| compound | space group | system | theory | remark | result |
|---|---|---|---|---|---|
| (10-10) hexagonal Pd₂Ge surface | P-62m, #189 | d_slab = 11.5 Å | LDA | - | mean distance to the nearest neighbour 2.460 Å; distance between the film's outermost nuclei 9.785 Å; shortest distance between two atoms 2.389 Å |
| ordered Zn₀.₇₅Cd₀.₂₅Cl₂ | R-3m, #166 | neutral chlorine-site vacancy (VCl) (next to 1 Cd and 2 Zn), calculated in a cell of 24 atoms | PBEsol+D3(BJ) | doubtful: the moment doesn't fit the electron count, so bands are partly filled on this k-mesh | calculated widest gap near the Fermi level 1.778 eV; calculated gap between filled and empty levels 0.000 eV |
| strontium digallide | P6/mmm, #191 | neutral strontium-site vacancy (VSr), 24-atom supercell, Sr-rich conditions | SevenNet-0 (machine-learned potential) | - | formation energy 2.29 eV |
| Ca₃Hf₃Sn₂C₂ | P-4m2, #115 | - | LDA | doubtful: the average over energy may be far from the value at the Fermi level itself, and can even change the other way | density of states within about 0.4 eV of the Fermi level 0.488 states/eV per atom |